Simulation summary

| Formula | Space group | Theory | Remark | Formation energy [eV per atom] |
|---|---|---|---|---|
| TaSi2C3 | P3m1 | optB88-vdW | doubtful: it includes the strain energy of another functional's geometry | -0.11 |